First-principles data

Formula; Space group; Functional; Result
FeYSr2O6; Fm-3m, no. 225; r2SCAN; "G_VRH 71.15 GPa; Hill Young's modulus E_H 185.1 GPa; elastic constant C11 299.2 GPa; elastic constant C12 82.72 GPa; elastic constant C44 53.39 GPa; highest spin moment of any atom 2.575 μB"
ZrOTe; P6_3mc, no. 186; MS2; density of electronic states g(E) within roughly 0.2 eV on either side of the Fermi level 0.234 states/eV per atom